NbSi2 (space group P6222), randomly placed Si vacancies, 12.2 per 100 lattice sites, or 18% of the Si sites | DFT (PBEsol) (remark: many defects may have changed form on relaxing; not fully relaxed) | d_min(Nb–Nb): 2.74 Å | smallest separation between any niobium atom and its nearest silicon neighbour: 2.42 Å | d_min(Si–Si): 2.38 Å